Simulation summary

When LaGa2(10-11) (P6/mmm, no. 191) (5.7 Å slab) is calculated with DFT-LDA, the vacuum work function is 2.87 eV.

When the Zn_Bi defect (4-fold site) in a sheet of Bi2OS2 (sublattice concentration 1/8) is calculated with GGA-PBEsol (remark: doubtful), the vacuum work function is 5.36 eV.

We ran DFT-LDA on a sheet of HfSnS2Se2 (Pm, no. 6) (2L) (remark: doubtful) and found that its vacuum work function is 6.03 eV.

We ran r2SCAN meta-GGA on a (001) film of CrO2 (about 7 Å thick, with S for the outermost O) and found that its vacuum work function is 5.75 eV.

When PdNiAgIn2(11-20) (P3m1, no. 156) (6.5 Å slab) is calculated with GGA-PBEsol, the vacuum work function is 4.45 eV.

When B1 zirconium mononitride(110) (6.4 Å slab) is calculated with DFT-LDA, the vacuum work function is 2.79 eV. Experiment gives ZrN (Fm-3m) a work function of 3.9 eV.

When HfTiGe2Si2(110) (F222, no. 22) (8.6 Å slab) is calculated with GGA-PBE, the vacuum work function is 3.98 eV.

We ran GGA-PBEsol on NbPSe(001) (Immm, no. 71) (18.6 Å slab) and found that its vacuum work function is 4.98 eV.